Computed values

crystal; system; functional; remark; transition level above valence band of amorphous In3GaZn2O8 (+1/0) [eV]
a-HfO2/a-In3GaZn2O8 interface with a nearby oxygen vacancy; at a depth of 0.5 Å in amorphous In3GaZn2O8 from interface 1, with 1 Ga, 1 Hf and 1 Zn nearest neighbors; HISS; "one site in one model; a metastable level in HSE06; the same calculation in HSE06 missed its lab check"; 1.67